Computed values

DFT-r2SCAN run on Ca₂S₄ScY (No. 10) finished: states at the Fermi level per eV per atom of its element (Ca 3d) = 0.27, states at the Fermi level per eV per atom of its element (Y 4d) = 0.76, states at the Fermi level per eV per atom of its element (Sc 3d) = 1.33, states at the Fermi level per eV per atom of its element (S 3p) = 0.056
DFT-r2SCAN run on IrNa₂O₆Rb₃ (No. 12) finished: states at the Fermi level per eV per atom of its element (Ir 5d) = 2.08, states at the Fermi level per eV per atom of its element (O 2p) = 0.65
DFT-r2SCAN run on Er₂FeSi₂ (No. 12) finished: states at the Fermi level per eV per atom of its element (Er 5d) = 0.44, states at the Fermi level per eV per atom of its element (Fe 3d) = 0.58, states at the Fermi level per eV per atom of its element (Si 3p) = 0.11
DFT-r2SCAN run on Mg5Pt10Si16 (F-43m) finished: states at the Fermi level per eV per atom of its element (Pt 5d) = 0.11, states at the Fermi level per eV per atom of its element (Si 3p) = 0.12
r²SCAN+rVV10 run on BiIn₂Mg (No. 123) finished: states at the Fermi level per eV per atom of its element (In 5s) = 0.11, states at the Fermi level per eV per atom of its element (In 5p) = 0.30, states at the Fermi level per eV per atom of its element (Bi 6s) = 0.037, states at the Fermi level per eV per atom of its element (Bi 6p) = 0.37
DFT-r2SCAN run on AgNi₁₂Sb₃ (No. 123) finished: states at the Fermi level per eV per atom of its element (Ni 3d) = 0.55, states at the Fermi level per eV per atom of its element (Ag 4d) = 0.10, states at the Fermi level per eV per atom of its element (Sb 5s) = 0.022, states at the Fermi level per eV per atom of its element (Sb 5p) = 0.21
DFT-r2SCAN run on BiRhSn (No. 216) finished: states at the Fermi level per eV per atom of its element (Rh 4d) = 0.55, states at the Fermi level per eV per atom of its element (Sn 5s) = 0.15, states at the Fermi level per eV per atom of its element (Sn 5p) = 0.44, states at the Fermi level per eV per atom of its element (Bi 6s) = 0.10, states at the Fermi level per eV per atom of its element (Bi 6p) = 0.41
DFT-r2SCAN run on Hf₂MnZr (No. 123) finished: states at the Fermi level per eV per atom of its element (Hf 5d) = 0.90, states at the Fermi level per eV per atom of its element (Zr 4d) = 0.81, states at the Fermi level per eV per atom of its element (Mn 3d) = 0.57
DFT-r2SCAN run on La2CoRhGe4 (Amm2) finished: states at the Fermi level per eV per atom of its element (La 5d) = 0.42, states at the Fermi level per eV per atom of its element (La 4f) = 0.069, states at the Fermi level per eV per atom of its element (Co 3d) = 0.75, states at the Fermi level per eV per atom of its element (Rh 4d) = 0.37, states at the Fermi level per eV per atom of its element (Ge 4s) = 0.029, states at the Fermi level per eV per atom of its element (Ge 4p) = 0.24
DFT-r2SCAN run on Ag₂AlBaGa (No. 44) finished: states at the Fermi level per eV per atom of its element (Ba 5d) = 0.44, states at the Fermi level per eV per atom of its element (Ag 4d) = 0.046, states at the Fermi level per eV per atom of its element (Ga 4s) = 0.035, states at the Fermi level per eV per atom of its element (Ga 4p) = 0.47, states at the Fermi level per eV per atom of its element (Al 3p) = 0.38
r²SCAN+rVV10 run on MnScSe₅Sr₂ (No. 36) finished: states at the Fermi level per eV per atom of its element (Sr 4d) = 0.027, states at the Fermi level per eV per atom of its element (Mn 3d) = 0.39, states at the Fermi level per eV per atom of its element (Sc 3d) = 0.050, states at the Fermi level per eV per atom of its element (Se 4p) = 0.29
DFT-r2SCAN run on PtY₂Zn₅ (No. 63) finished: states at the Fermi level per eV per atom of its element (Y 4d) = 0.75, states at the Fermi level per eV per atom of its element (Pt 5d) = 0.15, states at the Fermi level per eV per atom of its element (Zn 3d) = 0.008